DFT results

## YZr3Co6Al2 (space group R3m)
vdW-DF3-opt1 results
calculated band gap: 0.00 eV

## Mg2ScSn (space group P4/mmm), 2 GPa
PBEsol results
remark: without LO-TO splitting
highest optical phonon frequency at Γ: 284 cm-1

## ordered Ga0.75Al0.25P0.5As0.5 (space group P3m1)
HSE06 results
calculated band gap: 1.87 eV

## NaAgGa2Te4 (space group I-4), -2.25% isotropic strain within the (001) plane
HSEsol results
volume per atom: 31.1 Å3/atom

## W3S8O (space group Cmmm), 2 GPa
AM05 results
electronic DOS in a window of about ±0.4 eV centered on the Fermi energy: 0.539 states/eV per atom

## FeCo3Al2 (space group P4/mmm)
BLYP results
electronic DOS in a window of about ±0.4 eV centered on the Fermi energy: 0.529 states/eV per atom
spin polarization ratio near the Fermi energy: -16.82 %
maximum site-projected spin moment: 2.758 μB

## As3AlN4 (space group R3m)
MACE-MPA-0 (machine-learned potential) results
remark: without LO-TO splitting
highest optical phonon frequency at Γ: 723 cm-1

## WRu3Si2 (space group P4/mmm)
PBEsol results
ΔHf: -0.51 eV atom⁻¹